Calculated properties

Zn3STeSe [Cc]; OFR2 (remark: doubtful: it includes the strain energy of another functional's geometry); energy of mixing from Zn3SSe2 and Zn3STe2 in the Cc structure 9.109 meV/atom
Zn6S2TeSe3 [P1]; DFT-LDA (remark: doubtful: it includes the strain energy of another functional's geometry); energy of mixing from Zn3SSe2 and Zn3STe2 in the Cc structure 8.025 meV/atom